Computed values

r2SCAN+D3(BJ)-ATM gives Zn2InGa3O8 (R-3m, #166) a min. optical phonon freq. at Γ (imag. as negative) of 105.8 cm⁻¹, a mean electronic dielectric constant ε_∞ of 3.955, a n_avg (long-wavelength limit, mean over directions) of 1.989 and an extraordinary minus ordinary refractive index of 0.034.
r²SCAN gives Al5PAs4 (I-4m2, #119) a min. optical phonon freq. at Γ (imag. as negative) of 78.92 cm⁻¹, a mean κ_lat (T = 300 K) of 56.57 W m-1 K-1, a phonon thermal conductivity κ_ph in the plane normal to c at 300 K of 65.00 W m-1 K-1 and a directionally averaged lattice thermal conductivity at 300 K without isotope scattering of 56.57 W m-1 K-1.